Simulation summary

[r²SCAN] Rh3Pt4 (#71): reflectivity for light of wavelength 450 nm = 74 %, reflectivity for light of wavelength 550 nm = 77 %, reflectivity for light of wavelength 633 nm = 79 %, reflectivity for light of wavelength 650 nm = 79 %
[r²SCAN+U] CaMo2O(PO4)2 (#62): ΔE_hull = 0.0 meV/atom, density = 4.05 g/cm^3
[r²SCAN] Mn3Pd3Pt2 (Cmmm): 3d-projected local density of states at the Fermi level per eV per manganese atom = 0.18, 4d-projected local density of states at the Fermi level per eV per palladium atom = 0.33, 5d-projected local density of states at the Fermi level per eV per platinum atom = 0.43
[r²SCAN] ZrNiPtZn (#119): reflectivity for light of wavelength 450 nm = 52 %, reflectivity for light of wavelength 550 nm = 52 %, reflectivity for light of wavelength 633 nm = 55 %, reflectivity for light of wavelength 650 nm = 55 %
[r²SCAN+rVV10] Sr3InAs3 (#62): K/μ = 1.61, compressional wave velocity = 3.98 km s⁻¹, v_t = 2.32 km s⁻¹, average sound velocity = 2.57 km s⁻¹, T_D = 248 K, κ_min = 0.51 W/(m·K)
[r²SCAN+U+rVV10] RbCo2SnCl8 (#148): NN Co–Cl separation = 2.20 Å, NN Sn–Cl separation = 2.62 Å, NN Rb–Cl separation = 3.62 Å
[HSE] Rb2CaNpTe4 (#10): calculated smallest direct band-gap energy E_g,dir = 1.46 eV
[r²SCAN] TaRhPt4 (C2/m): free-carrier plasma frequency = 4.49 eV, rms Fermi velocity ⟨v_F²⟩^(1/2) = 3.89 ×10⁵ m/s, resistivity–mean free path product (ρλ) = 10.4 ×10⁻¹⁶ Ω m², minimum unscreened plasma frequency = 4.28 eV, max. plasma freq. = 4.71 eV, ρ × λ (best axis) = 9.43 ×10⁻¹⁶ Ω m²